DFT results

According to B3LYP-D4/C-PCM with no outer waters, the monoanion [MnF3(H2O)3]⁻ in water solution (distorted octahedral, sextet) has a manganese–fluorine bond length of 2.045 angstrom and a Mn–O distance to the aqua ligand of 2.390 angstrom.

At the B3LYP-D4/C-PCM with no outer waters level, [MnF4]2- in aqueous media (tetrahedral, sextet) shows a manganese–fluorine bond length of 2.011 angstrom.